Calculated properties

crystal, space group, theory, compression modulus [GPa]
trigonal NbPt4Se8Te2, #156, rVV10, 47